Calculated properties

Calculations on the reaction Si-O + H2 → Si-H + H-O of one molecule with one Si-O bond in vitreous MgSiO₃ (lowest found in a search over such bonds) with r2SCAN on r2SCAN+rVV10 geometries (remark: barely checked against measurements; a learned potential made the glass; probably about 0.2 eV too low, to judge by coupled cluster on molecules; the search is unsure in glasses with a metal) yield a transition-state energy (relative to the free gas and the empty glass) of 1.72 eV.
Calculations on a homoepitaxial Ru adatom at the A step of Ru(0001) (square microfacet, Si in every third edge site) with DFT-PBEsol (remark: the same calculation in r2SCAN+rVV10 missed its lab check on barriers; functionals disagree on its spin; the added element's arrangement is assumed) yield a hopping barrier along the step's foot of 1.294 eV, a barrier for descending the step by a hop, from its upper edge of 0.818 eV, a Ehrlich-Schwoebel barrier by a hop (descent saddle less terrace saddle) of 0.154 eV, a barrier for descending the step by exchange, from its upper edge of 0.365 eV and a Ehrlich-Schwoebel barrier by exchange (descent saddle less terrace saddle) of -0.300 eV.
With DFT-HSE06, we obtain for a Pd substitutional on Sb (Pd_Sb) in BiSbTe₃ [#10] (an ordered alloy) (remark: an unsure finite-size correction; spin-orbit coupling matters here, and is left out; less sure for a partly filled d or f shell; a charge may not be stable; this method missed its lab check) a transition level above valence band (-1/-3) of 0.46 eV and a transition level below conduction band (-1/-3) of 0.17 eV.
With rev-vdW-DF2//r2SCAN+rVV10, we obtain for the reaction N-H* + VO(OiPr)3 → N-VO(OiPr)2* + iPrOH (first ligand exchange) on β-Si3N4(0001) with 6.0 NH2 and 6.0 NH per nm² (1.50 nm² cell) (remark: r2SCAN+rVV10 missed its lab check on barriers) an activation barrier (from the adsorbed state) of 1.14 eV, a transition-state energy (relative to the separated reactants) of 0.32 eV, a reverse barrier (from the adsorbed products) of 0.76 eV and an overall barrier (largest rise from any state to a later one, desorption included) of 1.14 eV.
Calculations on a N substitutional on O (N_O) in wurtzite zinc monoxide [#186] (neutral, 1 unpaired electron, 1e20 defects/cm³) with HSE06 (partly with r2SCAN force constants) + T-matrix and Boltzmann transport (remark: the same calculation in r2SCAN missed its lab check; leaves out scattering by the defect's spin or reorientation; the change in the bonds probably reaches beyond the atoms calculated) yield a mean phonon-defect scattering rate from the mass change alone (1.5 THz) of 0.00064 ns⁻¹, a mean phonon-defect scattering rate from the mass change alone (2 THz) of 0.0019 ns⁻¹, a mean phonon-defect scattering rate from the mass change alone (3 THz) of 0.014 ns⁻¹ and a mean phonon-defect scattering rate from the mass change alone (4 THz) of 0.015 ns⁻¹.
Calculations on an O atom (bonded to 2 Ga and 1 Zn; 3.62 Å from the defect) at interstitial H (charge +1; as a hydroxyl; nearest metals Ga at 2.3 Å, Zn at 2.4 Å, Zn at 2.5 Å, Zn at 2.7 Å and Ga at 2.9 Å) in amorphous indium gallium zinc oxide with an atomic ratio of In:Ga:Zn = 1:3:2 with HSE06 on r2SCAN geometries (remark: such values missed their lab check; a learned potential made the glass; includes a lasting rearrangement of the glass) yield a quadrupole coupling C_Q of ¹⁷O of 5.08 MHz.
Calculations on gaseous SnH2(NMe3) (name: dihydrido(trimethylamine)tin) with G0W0@ωB97X-D3(BJ)//ωB97X-D3(BJ) (remark: not checked against measurements) yield a binding energy of occupied level 8 (counted from the highest, with levels of like energy grouped) of 15.0 eV, a binding energy of occupied level 9 (counted from the highest, with levels of like energy grouped) of 16.9 eV, a binding energy of occupied level 10 (counted from the highest, with levels of like energy grouped) of 17.5 eV, a binding energy of occupied level 11 (counted from the highest, with levels of like energy grouped) of 20.7 eV, a binding energy of occupied level 12 (counted from the highest, with levels of like energy grouped) of 23.8 eV and a binding energy of occupied level 13 (counted from the highest, with levels of like energy grouped) of 29.7 eV.
Calculations on an isolated [100] nanowire with a diameter of 0.94 nm, made of Cu₃Al [#59] (with the a axis shorter than b, 24 atoms per repeat, as Al6Cu18, 300 K, current along the wire) with RPBE on rescaled r2SCAN geometries (remark: not checked against measurements) yield a ballistic conductance (Fermi level shifted by -0.2 eV) of 7.62 G₀, a ballistic conductance (Fermi level shifted by -0.1 eV) of 8.25 G₀, a ballistic conductance (Fermi level shifted by +0.1 eV) of 8.73 G₀ and a ballistic conductance (Fermi level shifted by +0.2 eV) of 8.80 G₀.
Calculations on Mo on Al's site near the interface of amorphous Al2O3 on monolayer MoS2 (2.0 Å into the amorphous Al2O3 from interface 1, at a site bonded to 4 O) with HSE06+D3(BJ) (remark: one site in one model) yield a net spin moment (charge state +1) of 2 μB, a length of the Mo atom's shortest bond, to O (charge state +1) of 1.853 Å, an intrinsic atomic orbital (IAO) charge of the Mo atom (charge state +1) of 1.62 e and a largest Hirshfeld spin of one atom, on Mo (charge state +1) of 1.60 μB.
Calculations on a Si atom (in C4H11O2Si; bonded to H and 2 O, and to O of the surface) of the adsorbed product of the step O-Si(OEt)3* → O-SiH(OEt)2* + MeCH=O (earlier: Si(OEt)4 binds at O-H and loses OEt as EtOH) on α-cristobalite SiO₂(101) slab with single (Q3) silanols at a coverage of 4.9 nm⁻² (coverage 0.61 per nm²) with r2SCAN+rVV10 (remark: the product may have lower forms) yield a bond length Si-H of 1.47 Å, a bond length Si-O of 1.63 Å, a bond length Si-O (to the surface) of 1.61 Å and a height above the adsorbate-free surface's top heavy atom of 1.2 Å.
Calculations on the Hf-vacancy pair (Hf_La–Va_La) in A-type lanthanum(III) oxide (in its lowest form at each charge) with DD-r2SCAN (remark: not checked against measurements) yield a lowest principal value of the elastic dipole (positive if it expands the crystal) (charge 0) of 0.7 eV, a middle principal value of the elastic dipole (positive if it expands the crystal) (charge 0) of 4.8 eV and a highest principal value of the elastic dipole (positive if it expands the crystal) (charge 0) of 6.7 eV.
With r2SCAN on HSE06 geometries, we obtain for the P-P pair (P_Si–P_Si) in zircon-type ZrSiO₄ (charge +1, spin 1/2, about Cs symmetry, nucleus: P with 4 O at 1.53 to 1.55 Å, part of the defect, 3.02 Å from the atom with the most spin) (remark: this charge is never the stable one) a net spin on the atom (in its Voronoi cell) of 0.000 electrons.
With r2SCAN on PBEsol geometries, we obtain for Ru₃₀Ta₄₅C₂₅ in amorphous form (melt-quenched) (remark: a learned potential made the glass) a density of states at the Fermi level of 0.51 states/(eV atom).
Calculations on MgF₂ (magnesium difluoride) [#136] (rutile-type structure, in shear on (010) along [001], other stresses relaxed) with HSE06 on r2SCAN geometries (remark: the same calculation in r2SCAN missed its lab check) yield an ideal shear strength (estimated at r2SCAN's peak strain) of 13.8 GPa.
With B3LYP-D4/C-PCM, we obtain for the transition state in the aqueous oxidation of the Ge-Ge bond of Ge(GeH3)3-GeH3 (a cluster model of germanium) by peracetic acid with HF (3 further explicit waters, etchant at 1 mol/L, its parts already together, one-step oxidation; at this point: 2 Ge-O bonds form, Ge-Ge breaks and O-O breaks) a Ge-Ge distance (bond to the leaving group) of 2.577 Å, a magnitude of the imaginary frequency of 511 cm-1, a Ge-O distance (forming bond) of 2.583 Å and an angle between the forming bond and the bond to the leaving group of 55 degrees.
With r2SCAN on HSE06 geometries, we obtain for an Ir substitutional on Zr (Ir_Zr) in monoclinic zirconium oxide (charge -2, spin 1/2, about C1 symmetry, nucleus: Zr with 7 O at 2.05 to 2.34 Å, 3.63 Å from the atom with the most spin) (remark: hardly checked against measurements for such a metal; this charge is never the stable one; the isotropic part lacks core polarization; in a test radical the isotropic part was over 25% off the all-electron value) an axial ⁹¹Zr hyperfine coupling b (A∥ = a + 2b) of -1.46 MHz.
With HISS, we obtain for antisite In on the P sublattice (In_P) in ZB indium monophosphide (net spin 0 μB at charge +4 and 1 μB at charge +3) (remark: one charge is never the lowest (negative U); such values missed their lab check) a vertical emission energy if radiative (electron capture at charge +4) of 0.71 eV and a vertical photoionization energy (hole release from charge +4) of 1.02 eV.
With DFT-HSE06, we obtain for the Li-W pair (Li_Zn–W_In) in InGaZnO₄ (indium gallium zinc oxide) [#10] (Ga and Zn ordered in rows, charge +1, spin 1/2, on the In site with 6 O at a mean 2.19 Å, about C1 symmetry, nucleus: Zn with 4 O at 1.94 to 2.06 Å, 3.51 Å from the atom with the most spin) (remark: sensitive to the k-mesh) a quadrupole coupling eQVzz/h of ⁶⁷Zn of 11.2 MHz, a field-gradient asymmetry η of 0.73, a net spin on the atom (in its Voronoi cell) of 0.002 electrons, a net s spin on the atom (in its PAW sphere) of 0.001 electrons, a net p spin on the atom (in its PAW sphere) of 0.001 electrons and a net d spin on the atom (in its PAW sphere) of 0.001 electrons.
Calculations on an O atom (bonded to 2 Ga and 1 Zn; 2.89 Å from the defect) at interstitial H (charge -1; as H on metal; nearest metals Ga at 1.7 Å, Zn at 1.7 Å, Ga at 3.0 Å, Ga at 3.1 Å and Ga at 3.2 Å) in amorphous Ga-Zn oxide (Ga:Zn = 5:1) with HSE06 on r2SCAN geometries (remark: such values missed their lab check; a learned potential made the glass; usually not the lowest form at this charge; includes a lasting rearrangement of the glass) yield a quadrupole coupling C_Q of ¹⁷O of 5.18 MHz.
Calculations on an O atom (of a hydroxyl; neighbours Ga at 2.00 Å (which has 6 O), In at 2.14 Å (6 O); H at 0.979 Å; 0.98 Å from the defect) at interstitial H (charge +1; as a hydroxyl; nearest metals Ga at 2.5 Å, In at 2.5 Å, Ga at 2.7 Å, In at 2.7 Å and Ga at 3.0 Å) in In-Ga-O in the amorphous phase (In:Ga at. ratio 3:1) with LAK ΔSCF on r2SCAN geometries (remark: a learned potential made the glass; includes a lasting rearrangement of the glass; without the cell's charged background, about 0.2 eV higher per unit of positive charge) yield a core-level O 1s binding-energy shift (relative to its element's mean in the defect-free film) of 1.51 eV.
Calculations on Mg at the Σ9 (114)[1-10] symmetric tilt grain boundary in fcc Ir (substituting for Ir, 3.19 solute atoms per nm²) with r2SCAN + Landauer transport (remark: this method missed its lab check on pure metals' clean boundaries; a lower structure may exist; may not be converged) yield a specific resistance added to the clean boundary's of 0.313 fΩ m², a specific resistance of 0.863 fΩ m², a mean electron reflection probability of 63.9 % and a Landauer conductance per area of 0.7403 ×10¹⁵ S/m².
Calculations on the metathesis reaction GeH₃Cl + SiH₄ → GeH₄ + SiH₃Cl in the gas phase with PBE0-D3(BJ)//ωB97X-D3(BJ) (remark: not checked against measurements) yield a reaction enthalpy at 298 K of -20.4 kJ/mol.
Calculations on the gas-phase conversion of SiHCl(CH₃)₂ to SiHCl₂CH₃ via protonolysis by HCl with release of CH₄ with ωB97X-D3(BJ) yield a Si-Cl distance (new bond in the first product) of 2.05 Å, a Si-Cl Mayer bond order (new bond in the first product) of 1.16, a Hirshfeld charge on the Si in the first product of 0.36 e, a H-C distance (new bond in the second product) of 1.10 Å and a H-C Mayer bond order (new bond in the second product) of 1.00.
With rev-vdW-DF2, we obtain for CN* on Al/Ir-terminated IrAl(110) precovered with 15.6 Al*/nm² (1.02 nm² cell) (remark: this method missed its lab check on clean surfaces; the surface itself rearranges) a formation energy (against CH4(g), NH3(g) and H2(g)) of 2.59 eV and a change in adsorption energy from the clean surface (positive if weaker) of 0.42 eV.
Calculations on Mn_3 cluster supported on a MoTe₂ monolayer (lowest form found, unreacted with the surface) with r2SCAN+rVV10 (remark: this method missed its lab check; rests on an intact structure that is metastable against reacting with the surface; its magnetic state differs between methods) yield a binding energy per atom against free atoms (positive if bound) of 1.42 eV.
Calculations on an O atom (bonded to 1 Ga and 3 Zn; 3.96 Å from the defect) at an O vacancy (charge +2; the missing O was bonded to 4 Zn; nearest metals Zn at 2.1 Å, Zn at 2.6 Å, Zn at 2.7 Å, Zn at 2.8 Å and Zn at 3.4 Å) in Ga-Zn-O in the amorphous phase (Ga:Zn at. ratio 1:5) with DFT-r2SCAN (remark: not checked against measurements; a learned potential made the glass; without the cell's charged background, about 0.2 eV higher per unit of positive charge; with the core hole its sign may differ) yield an initial-state O 1s binding-energy shift (relative to its element's mean in the defect-free film) of 0.40 eV and an initial-state O 1s binding-energy shift (relative to the same atom without the defect) of 0.32 eV.
Calculations on an ordered monolayer of the carboxylic acid C13H10O2 (R-COOH → RCOO* + H*, R = biphenyl-4-yl, H* on a surface anion) on bare rutile TiO₂(110) (3.49 molecules per nm², 2 per cell) with BEEF-vdW on rev-vdW-DF2 geometries (remark: this kind of calculation missed its lab check; sensitive to the slab's thickness; such changes were mostly too negative) yield a change in work function on coating (the step in the vacuum level, with no band bending) of -1.63 eV.
With DFT-r2SCAN, we obtain for the Ca-vacancy pair (Ca_Hf–Va_O) in m-hafnium dioxide (in its lowest form at each charge) (remark: not checked against measurements) a relaxation volume (charge 0) of 5.6 Å³, a slope of the formation energy with tensile biaxial strain in the (001) plane (charge 0) of -93 meV/% and a slope of the formation energy with tensile strain under uniaxial stress along [100] (charge 0) of -40 meV/%.
With ωB97X-D3(BJ), we obtain for the WOF₄ + CH₃CH₂OH → WO(CH₃CH₂O)F₃ + HF protolysis transition state in the gas phase (singlet path) a H-F distance (forming bond) of 1.17 Å and a H-F Mayer bond order (forming bond) of 0.47.
With ωB97M-V//ωB97X-D3(BJ), we obtain for the gas-phase dissociative ionization e⁻ + YH(NMe2)2 → Y(NMe2)2 + H⁺ + 2 e⁻ (remark: not checked against measurements) a thermochemical threshold energy at 0 K of 16.62 eV.
With DFT-HSE06, we obtain for the Li-H pair (Li_Ga–Hᵢ) in wurtzite gallium mononitride (charge 0, spin 1/2, about Cs symmetry, nucleus: Ga with 4 N at 1.94 to 1.95 Å, 3.53 Å from the atom with the most spin) (remark: the isotropic part lacks core polarization) a principal ⁶⁹Ga hyperfine value (smallest in size) of -11.3 MHz, a principal ⁶⁹Ga hyperfine value (middle in size) of -12.6 MHz and a principal ⁶⁹Ga hyperfine value (largest in size) of -12.8 MHz.
Calculations on Ta on Hf's site next to a vacancy of Zr in HfZrO4 [Pc] (an ordered alloy, in its lowest form at each charge) with DD-r2SCAN (remark: the supercell may bias an open shell's anisotropy; not checked against measurements) yield a lowest principal value of the elastic dipole (positive if it expands the crystal) (charge -4, Fermi level at the valence band top) of 1.7 eV, a middle principal value of the elastic dipole (positive if it expands the crystal) (charge -4, Fermi level at the valence band top) of 17.3 eV and a highest principal value of the elastic dipole (positive if it expands the crystal) (charge -4, Fermi level at the valence band top) of 19.6 eV.